Simulation summary

Q: What does EAM (force field) give for orthorhombic Ag2Au6Al [Immm, no. 71] (remark: doubtful: the cell and its end members may not have kept one structure)?
A: The E_mix (ref. Ag8Al and Au8Al, both I4/mmm) is -5.853 meV per atom.